low-density amorphous InGaZnO$_{4}$ (5.53 g/cm³), Zn atom (bonded to 4 O; 3.58 Å from the defect) at interstitial H (charge -1; as a hydroxyl; nearest metals Zn at 2.5 Å, Zn at 2.5 Å, In at 2.6 Å, Ga at 2.7 Å and Ga at 2.9 Å)
functional: r²SCAN
remark: not checked against measurements; a learned potential made the glass; metals trap two of the electrons, and in HSE06 such forms are almost never as stable as charge +1; without the cell's charged background, about 0.2 eV higher per unit of positive charge; with the core hole its sign may differ
initial-state Zn 1s binding energy relative to the average for zinc in the defect-free film: -0.02 eV
initial-state chemical shift of the Zn 1s XPS binding energy from the same atom's defect-free value: 0.09 eV

a-InGaZnO (In:Ga:Zn = 2:1:1), Zn atom (bonded to 4 O; 2.76 Å from the defect) at an O vacancy (charge +2; the missing O was bonded to 1 In, 1 Ga and 2 Zn; nearest metals Zn at 1.9 Å, In at 2.4 Å, Zn at 2.8 Å, Ga at 2.8 Å and Ga at 3.6 Å)
functional: r²SCAN
remark: not checked against measurements; a learned potential made the glass; includes a lasting rearrangement of the glass; without the cell's charged background, about 0.2 eV higher per unit of positive charge; with the core hole its sign may differ
initial-state Zn 1s binding energy relative to the average for zinc in the defect-free film: 0.31 eV
initial-state chemical shift of the Zn 1s XPS binding energy from the same atom's defect-free value: 0.10 eV

a-InGaZnO (In:Ga:Zn = 2:1:2), Zn atom (bonded to 5 O; to 4 O without the defect; 2.62 Å from the defect) at interstitial H (charge -1; as a hydroxyl; nearest metals Ga at 2.4 Å, Zn at 2.4 Å, Zn at 2.6 Å, Zn at 2.7 Å and Zn at 2.9 Å)
functional: r²SCAN
remark: not checked against measurements; a learned potential made the glass; metals trap two of the electrons, and in HSE06 such forms are almost never as stable as charge +1; includes a lasting rearrangement of the glass; without the cell's charged background, about 0.2 eV higher per unit of positive charge; with the core hole its sign may differ
initial-state Zn 1s binding energy relative to the average for zinc in the defect-free film: -0.45 eV
initial-state chemical shift of the Zn 1s XPS binding energy from the same atom's defect-free value: -0.52 eV

amorphous In-Ga-Zn oxide (In:Ga:Zn = 5:1:6), Zn atom (bonded to 4 O; 3.23 Å from the defect) at an O vacancy (charge 0; the missing O was bonded to 2 In and 1 Ga; nearest metals Ga at 1.5 Å, In at 1.8 Å, Zn at 3.2 Å, In at 3.3 Å and Zn at 3.4 Å)
functional: r²SCAN
remark: not checked against measurements; a learned potential made the glass; includes a lasting rearrangement of the glass; with the core hole its sign may differ
initial-state Zn 1s binding energy relative to the average for zinc in the defect-free film: -0.07 eV
initial-state chemical shift of the Zn 1s XPS binding energy from the same atom's defect-free value: -0.29 eV

amorphous In-Zn oxide (In:Zn = 1:3), Zn atom (bonded to 5 O; 3.13 Å from the defect) at interstitial H (charge -1; as H on metal; nearest metals Zn at 1.7 Å, Zn at 1.8 Å, Zn at 2.5 Å, Zn at 2.6 Å and Zn at 3.0 Å)
functional: r²SCAN
remark: not checked against measurements; a learned potential made the glass; usually not the lowest form at this charge; includes a lasting rearrangement of the glass; without the cell's charged background, about 0.2 eV higher per unit of positive charge; with the core hole its sign may differ
initial-state Zn 1s binding energy relative to the average for zinc in the defect-free film: -0.30 eV
initial-state chemical shift of the Zn 1s XPS binding energy from the same atom's defect-free value: 0.07 eV

amorphous In-Zn mixed oxide with a molar In-to-Zn ratio of 1:5, Zn atom (bonded to 4 O; 2.90 Å from the defect) at interstitial H (charge -1; as H on metal; nearest metals Zn at 1.6 Å, Zn at 1.9 Å, Zn at 2.4 Å, Zn at 2.4 Å and Zn at 2.9 Å)
functional: r²SCAN
remark: not checked against measurements; a learned potential made the glass; usually not the lowest form at this charge; without the cell's charged background, about 0.2 eV higher per unit of positive charge; with the core hole its sign may differ
initial-state Zn 1s binding energy relative to the average for zinc in the defect-free film: 0.35 eV
initial-state chemical shift of the Zn 1s XPS binding energy from the same atom's defect-free value: -0.06 eV

amorphous Ga-Zn mixed oxide with a molar Ga-to-Zn ratio of 1:5, Zn atom (bonded to 4 O; 3.09 Å from the defect) at interstitial H (charge +1; as a hydroxyl; nearest metals Ga at 2.3 Å, Zn at 2.6 Å, Ga at 2.7 Å, Zn at 2.9 Å and Zn at 3.1 Å)
functional: r²SCAN
remark: not checked against measurements; a learned potential made the glass; without the cell's charged background, about 0.2 eV higher per unit of positive charge; with the core hole its sign may differ
initial-state Zn 1s binding energy relative to the average for zinc in the defect-free film: -0.17 eV
initial-state chemical shift of the Zn 1s XPS binding energy from the same atom's defect-free value: 0.03 eV

amorphous In-Ga-Zn oxide (In:Ga:Zn = 3:2:1), Zn atom (bonded to 4 O; 3.89 Å from the defect) at an O vacancy holding one H (charge +1; as H on metal; the missing O was bonded to 2 In and 1 Zn; nearest metals In at 1.9 Å, Zn at 2.3 Å, In at 2.6 Å, Ga at 2.9 Å and Ga at 3.3 Å)
functional: r²SCAN
remark: not checked against measurements; a learned potential made the glass; includes a lasting rearrangement of the glass; without the cell's charged background, about 0.2 eV higher per unit of positive charge; with the core hole its sign may differ
initial-state Zn 1s binding energy relative to the average for zinc in the defect-free film: 0.68 eV
initial-state chemical shift of the Zn 1s XPS binding energy from the same atom's defect-free value: 0.17 eV

a-InGaZnO (In:Ga:Zn = 2:2:1), Zn atom (bonded to 4 O; 3.17 Å from the defect) at interstitial H (charge +1; as a hydroxyl; nearest metals Ga at 2.3 Å, Ga at 2.5 Å, Zn at 2.6 Å, In at 2.7 Å and Zn at 3.2 Å)
functional: r²SCAN
remark: not checked against measurements; a learned potential made the glass; without the cell's charged background, about 0.2 eV higher per unit of positive charge; with the core hole its sign may differ
initial-state Zn 1s binding energy relative to the average for zinc in the defect-free film: 0.19 eV
initial-state chemical shift of the Zn 1s XPS binding energy from the same atom's defect-free value: 0.14 eV

a-InGaZnO (In:Ga:Zn = 1:1:4), Zn atom (bonded to 4 O; 3.86 Å from the defect) at interstitial H (charge -1; as a hydroxyl; nearest metals In at 2.5 Å, Zn at 2.7 Å, Zn at 2.7 Å, Zn at 2.7 Å and Zn at 2.7 Å)
functional: r²SCAN
remark: not checked against measurements; a learned potential made the glass; metals trap two of the electrons, and in HSE06 such forms are almost never as stable as charge +1; includes a lasting rearrangement of the glass; without the cell's charged background, about 0.2 eV higher per unit of positive charge; with the core hole its sign may differ
initial-state Zn 1s binding energy relative to the average for zinc in the defect-free film: 0.68 eV
initial-state chemical shift of the Zn 1s XPS binding energy from the same atom's defect-free value: 0.15 eV

a-InGaZnO (In:Ga:Zn = 2:1:3), Zn atom (bonded to 5 O; 3.04 Å from the defect) at interstitial H (charge +1; as a hydroxyl; nearest metals Zn at 2.5 Å, In at 2.7 Å, In at 2.7 Å, In at 2.7 Å and Zn at 2.9 Å)
functional: r²SCAN
remark: not checked against measurements; a learned potential made the glass; includes a lasting rearrangement of the glass; without the cell's charged background, about 0.2 eV higher per unit of positive charge; with the core hole its sign may differ
initial-state Zn 1s binding energy relative to the average for zinc in the defect-free film: -0.01 eV
initial-state chemical shift of the Zn 1s XPS binding energy from the same atom's defect-free value: 0.05 eV

amorphous In-Zn mixed oxide with a molar In-to-Zn ratio of 1:1, Zn atom (bonded to 4 O; 3.26 Å from the defect) at an O vacancy (charge +2; the missing O was bonded to 2 In and 1 Zn; nearest metals In at 2.0 Å, In at 2.1 Å, Zn at 2.8 Å, Zn at 3.3 Å and Zn at 3.5 Å)
functional: r²SCAN
remark: not checked against measurements; a learned potential made the glass; without the cell's charged background, about 0.2 eV higher per unit of positive charge; with the core hole its sign may differ
initial-state Zn 1s binding energy relative to the average for zinc in the defect-free film: 0.16 eV
initial-state chemical shift of the Zn 1s XPS binding energy from the same atom's defect-free value: 0.11 eV

a-InGaZnO (In:Ga:Zn = 1:3:2), Zn atom (bonded to 4 O; 2.95 Å from the defect) at an O vacancy holding one H (charge +1; as H on metal; the missing O was bonded to 1 In, 1 Ga and 2 Zn; nearest metals Ga at 1.7 Å, Zn at 2.1 Å, Zn at 2.3 Å, In at 2.8 Å and Ga at 3.5 Å)
functional: r²SCAN
remark: not checked against measurements; a learned potential made the glass; without the cell's charged background, about 0.2 eV higher per unit of positive charge; with the core hole its sign may differ
initial-state Zn 1s binding energy relative to the average for zinc in the defect-free film: 0.00 eV
initial-state chemical shift of the Zn 1s XPS binding energy from the same atom's defect-free value: 0.00 eV

amorphous Ga-Zn oxide (Ga:Zn = 1:2), Zn atom (bonded to 4 O; to 5 O without the defect; 3.85 Å from the defect) at an O vacancy (charge 0; the missing O was bonded to 2 Ga and 1 Zn; nearest metals Ga at 1.6 Å, Ga at 1.6 Å, Zn at 2.9 Å, Zn at 3.4 Å and Zn at 3.4 Å)
functional: r²SCAN
remark: not checked against measurements; a learned potential made the glass; includes a lasting rearrangement of the glass; with the core hole its sign may differ
initial-state Zn 1s binding energy relative to the average for zinc in the defect-free film: 0.44 eV
initial-state chemical shift of the Zn 1s XPS binding energy from the same atom's defect-free value: 0.12 eV

amorphous In-Ga-Zn oxide (In:Ga:Zn = 3:1:2), Zn atom (neighbours O at 1.83, 1.90 and 1.92 Å; nearest metal Zn at 2.83 Å; 2.49 Å from the defect) at an O vacancy (charge +2; the missing O was bonded to 2 In and 2 Zn; nearest metals Zn at 1.9 Å, In at 2.2 Å, In at 2.3 Å, Zn at 2.5 Å and In at 3.6 Å)
functional: r²SCAN
remark: not checked against measurements; a learned potential made the glass; without the cell's charged background, about 0.2 eV higher per unit of positive charge; with the core hole its sign may differ
initial-state Zn 1s binding energy relative to the average for zinc in the defect-free film: 0.74 eV
initial-state chemical shift of the Zn 1s XPS binding energy from the same atom's defect-free value: 0.97 eV

a-InGaZnO (In:Ga:Zn = 4:2:3), Zn atom (bonded to 4 O; 3.57 Å from the defect) at interstitial H (charge +1; as a hydroxyl; nearest metals Ga at 2.4 Å, Zn at 2.5 Å, In at 2.5 Å, Zn at 2.7 Å and In at 2.7 Å)
functional: r²SCAN
remark: not checked against measurements; a learned potential made the glass; without the cell's charged background, about 0.2 eV higher per unit of positive charge; with the core hole its sign may differ
initial-state Zn 1s binding energy relative to the average for zinc in the defect-free film: 0.19 eV
initial-state chemical shift of the Zn 1s XPS binding energy from the same atom's defect-free value: 0.02 eV

a-InGaZnO (In:Ga:Zn = 1:1:2), Zn atom (bonded to 5 O; to 4 O without the defect; 2.51 Å from the defect) at interstitial H (charge +1; as a hydroxyl; nearest metals In at 2.5 Å, Zn at 2.5 Å, Zn at 2.5 Å, Ga at 2.9 Å and In at 3.2 Å)
functional: r²SCAN
remark: not checked against measurements; a learned potential made the glass; without the cell's charged background, about 0.2 eV higher per unit of positive charge; with the core hole its sign may differ
initial-state Zn 1s binding energy relative to the average for zinc in the defect-free film: 0.35 eV
initial-state chemical shift of the Zn 1s XPS binding energy from the same atom's defect-free value: 0.39 eV

a-InGaZnO (In:Ga:Zn = 1:3:6), Zn atom (bonded to 4 O; 3.37 Å from the defect) at an O vacancy holding one H (charge -1; as H on metal; the missing O was bonded to 1 In, 1 Ga and 1 Zn; nearest metals Ga at 2.1 Å, Zn at 2.3 Å, Zn at 3.1 Å, In at 3.4 Å and Zn at 3.5 Å)
functional: r²SCAN
remark: not checked against measurements; a learned potential made the glass; it may ionize in a larger cell; metals trap two of the electrons, and in HSE06 such forms are almost never as stable as charge +1; without the cell's charged background, about 0.2 eV higher per unit of positive charge; with the core hole its sign may differ
initial-state Zn 1s binding energy relative to the average for zinc in the defect-free film: -0.62 eV
initial-state chemical shift of the Zn 1s XPS binding energy from the same atom's defect-free value: 0.11 eV